DFT results

BEEF-vdW gives a W_Ni center in dinickel orthosilicate (space group Fd-3m) (25% W) (remark: doubtful: the moment doesn't fit the electron count, so bands are partly filled on this k-mesh) a net spin moment of the cell of 6.43 μB and a largest spin moment on one atom of 1.485 μB.
PBEsol gives a neutral Ir_Na center in NaCaIrH6 (space group F-43m) (72-atom cell) a net spin moment of the cell of 2 μB and a largest spin moment on one atom of 0.704 μB.
PBEsol gives a neutral V_O center (site 3 of 3) in hexagonal lithium manganese borate (36-atom cell) (remark: not the ground state) a net spin moment of the cell of 30 μB and a largest spin moment on one atom of 4.218 μB.
PBEsol predicts that a neutral K vacancy (6-fold site) in K2N2O5 (space group P1) (54-atom cell) has a net spin moment of the cell of 1 μB and a largest spin moment on one atom of 0.065 μB.
PBEsol gives a Ti_Mn center in MnCu2In (space group Fm-3m) (1 in 8) (remark: doubtful) a net spin moment of the cell of 25.72 μB.
r2SCAN predicts that Au substituting for Mg in BaMgF4 (space group Cmcm) (1 in 4) has a net spin moment of the cell of 1 μB and a largest spin moment on one atom of 0.627 μB.
r2SCAN+rVV10 gives a neutral Br-on-Pb antisite in BaPbHgO2Br2 (space group Cm) (28-atom cell) a net spin moment of the cell of 1 μB and a largest spin moment on one atom of 0.475 μB.
PBEsol predicts that a neutral In_P center (site 1 of 7) in ordered In0.375Ga0.625P0.875As0.125 (space group Pmm2) (32-atom cell) (remark: doubtful) has a net spin moment of the cell of 0.222 μB and a largest spin moment on one atom of 0.027 μB.